DFT results

[r²SCAN] magnesium zinc selenide MgZn₇Se₈ in No. 216, Pd dopant on a Mg site, atomically ordered alloy: Bader charge of the Pd atom (defect charge 0) = 0.30 e, Bader charge of the Pd atom (defect charge -1) = 0.14 e
[r2SCAN+rVV10] rhombohedral Bi2Te3 in R-3m, interstitial Pd: Bader charge of the Pd atom (defect charge 0) = -0.29 e